Calculated properties

When H interstitial near the interface between HfO2 and In-terminated InAs(001) (1.3 Å into the InAs from interface 1, the upper cation-terminated (001) face of InAs against HfO2, bonded to 1 O at charge +1, bonded to 1 O at charge -1, Fermi level at the VBM of InAs, against H2 molecules) is calculated with hybrid DFT (HSE06) (remark: one site in one model; not checked against measurements), the formation energy of the 0 charge state is 1.27 eV.
When SiH3SiHSiH3 adsorbed on Si-terminated IrSi(011) (axes b < a < c) precovered with 4.4 PF3 per nm² (1.57 nm² cell) is calculated with r2SCAN+rVV10//rev-vdW-DF2 (remark: the same calculation in rev-vdW-DF2 missed its lab check on clean surfaces; an adsorbate has partly split), the ΔE_form (ref. SiH4(g) and H2(g)) is -1.15 eV.